Computed values

## IrTa₈ in No. 139
r²SCAN results
elongation of the equilibrium crystal shape: 1.01
degree of flatness of the equilibrium particle shape: 1
surface energy weighted by Wulff facet area fractions: 2.74 J m-2
E_f of a 5 nm nanoparticle: 0.161 eV atom⁻¹
Wulff shape sphericity Ψ: 0.95

## MnAcO₃ in No. 221
r²SCAN+rVV10 results
elongation of the equilibrium crystal shape: 1
degree of flatness of the equilibrium particle shape: 1
surface energy weighted by Wulff facet area fractions: 1.477 J m-2
E_f of a 5 nm nanoparticle: -2.950 eV atom⁻¹
Wulff shape sphericity Ψ: 0.93

## BiRbTe₂ in No. 166
r²SCAN+rVV10 results
elongation of the equilibrium crystal shape: 1.11
degree of flatness of the equilibrium particle shape: 1
surface energy weighted by Wulff facet area fractions: 0.30 J m-2
E_f of a 5 nm nanoparticle: -0.627 eV atom⁻¹

## TaYN₂ in No. 62
r²SCAN results
elongation of the equilibrium crystal shape: 1.07
degree of flatness of the equilibrium particle shape: 1.27
Wulff area fraction of the main facet family: 44 %
surface energy weighted by Wulff facet area fractions: 1.82 J m-2
E_f of a 5 nm nanoparticle: -1.447 eV atom⁻¹
Wulff shape sphericity Ψ: 0.92

## Er3Ni6Si2 in Im-3m
r²SCAN results
elongation of the equilibrium crystal shape: 1
degree of flatness of the equilibrium particle shape: 1
surface energy weighted by Wulff facet area fractions: 1.80 J m-2
E_f of a 5 nm nanoparticle: -0.487 eV atom⁻¹
Wulff shape sphericity Ψ: 0.95

## Y4In2N in I4/mmm
r²SCAN+rVV10 results
remark: with most of the surface rearranged
elongation of the equilibrium crystal shape: 1
degree of flatness of the equilibrium particle shape: 1.602
Wulff area fraction of the main facet family: 36 %
surface energy weighted by Wulff facet area fractions: 1.13 J m-2
E_f of a 5 nm nanoparticle: -0.715 eV atom⁻¹
Wulff shape sphericity Ψ: 0.91

## TiHfN₂ in No. 166
r²SCAN+rVV10 results
elongation of the equilibrium crystal shape: 1
degree of flatness of the equilibrium particle shape: 1.01
Wulff area fraction of the main facet family: 98 %
surface energy weighted by Wulff facet area fractions: 1.871 J m-2
E_f of a 5 nm nanoparticle: -1.792 eV atom⁻¹
Wulff shape sphericity Ψ: 0.81

## Ru2Ir3 in C2/c
r²SCAN results
elongation of the equilibrium crystal shape: 1
degree of flatness of the equilibrium particle shape: 1.048
surface energy weighted by Wulff facet area fractions: 2.87 J m-2
E_f of a 5 nm nanoparticle: 0.286 eV atom⁻¹
Wulff shape sphericity Ψ: 0.94

## AlGa₁₀ZnHf₄ in No. 99
r²SCAN+rVV10 results
elongation of the equilibrium crystal shape: 1
degree of flatness of the equilibrium particle shape: 1.05
surface energy weighted by Wulff facet area fractions: 1.53 J m-2
E_f of a 5 nm nanoparticle: -0.220 eV atom⁻¹
Wulff shape sphericity Ψ: 0.94
proportion of the equilibrium crystal habit covered by {001} faces: 11.4 %

## Ba2GeN in Pnma
r²SCAN+rVV10 results
remark: with most of the surface rearranged
elongation of the equilibrium crystal shape: 1.02
degree of flatness of the equilibrium particle shape: 1.123
Wulff area fraction of the main facet family: 27 %
surface energy weighted by Wulff facet area fractions: 0.60 J m-2
E_f of a 5 nm nanoparticle: -0.606 eV atom⁻¹
Wulff shape sphericity Ψ: 0.95

## In₂Sc₄O in No. 139
r²SCAN results
elongation of the equilibrium crystal shape: 1
degree of flatness of the equilibrium particle shape: 1.53
Wulff area fraction of the main facet family: 37 %
surface energy weighted by Wulff facet area fractions: 1.12 J m-2
E_f of a 5 nm nanoparticle: -1.066 eV atom⁻¹
Wulff shape sphericity Ψ: 0.90

## Sn₂Au in No. 61
r²SCAN+rVV10 results
remark: with most of the surface rearranged
elongation of the equilibrium crystal shape: 1.05
degree of flatness of the equilibrium particle shape: 1.12
Wulff area fraction of the main facet family: 20 %
surface energy weighted by Wulff facet area fractions: 0.849 J m-2
E_f of a 5 nm nanoparticle: 0.053 eV atom⁻¹
Wulff shape sphericity Ψ: 0.96